With GGA-PBEsol, we obtain for monoclinic PtPd₂NiSi₄ (Pm, #6) (ε_biax = -1.5% in the (001) plane) a mean density of states in a window of roughly ±0.2 eV centred on EF of 0.280 states/eV per atom, an E_strained − E_unstrained of 5.751 meV per atom and an average in-plane stress (tensile positive) of -4.337 GPa.
Calculations on rock-salt TiN (Fm3̄m, #225) (under uniaxial strain of +0.5% in the [110] direction) with LDA yield a mean density of states in a window of roughly ±0.2 eV centred on EF of 0.407 states/eV per atom and an average Fermi velocity of 7.221 10⁵ m/s.
Calculations on tetragonal AgIn (P4/mmm, #123) (+3.6% biaxial strain in (001), no Poisson relaxation) with GGA-PBE yield a mean density of states in a window of roughly ±0.2 eV centred on EF of 0.385 states/eV per atom, an average Fermi velocity of 11.60 10⁵ m/s, an E_strained − E_unstrained of 20.77 meV per atom and an average in-plane stress (tensile positive) of 3.576 GPa.
Calculations on rhombohedral Li₃Ag₃Sn₂ (R3m, #160) (under uniaxial strain of -0.5% in the [11̄00] direction) with GGA-PBE yield a mean density of states in a window of roughly ±0.2 eV centred on EF of 0.258 states/eV per atom, an E_strained − E_unstrained of -0.116 meV per atom and a σ (uniaxial, tension positive) of 0.086 GPa.
Calculations on tetragonal Cs₂AuPI₆ (P4/mmm, #123) with optB86b-vdW (remark: doubtful: the k-mesh, or the interpolation on it, may be too coarse) yield a mean density of states in a window of roughly ±0.2 eV centred on EF of 0.165 states/eV per atom.
With GGA-PBE, we obtain for tetragonal Sb₂TiAlO₆ (I4/m, #87) (at 12 gigapascals) a mean density of states in a window of roughly ±0.2 eV centred on EF of 0.298 states/eV per atom.
With RPBE, we obtain for CsCl-type LiAu (Pm3̄m, #221) (under +1.2% shear between [001] and [110]) a mean density of states in a window of roughly ±0.2 eV centred on EF of 0.230 states/eV per atom, an average Fermi velocity of 11.37 10⁵ m/s, an E_strained − E_unstrained of 0.234 meV per atom and a shear stress of 0.391 GPa.
With LDA, we obtain for rhombohedral TiFe₃O₆ (R3, #146) (+2% biaxial strain in (0001), no Poisson relaxation) a mean density of states in a window of roughly ±0.2 eV centred on EF of 0.562 states/eV per atom, a spin polarization ratio near the Fermi energy of -65.91 %, a maximum site-projected spin moment of 3.436 Bohr magnetons, an E_strained − E_unstrained of 10.12 meV per atom and an average in-plane stress (tensile positive) of 8.294 GPa.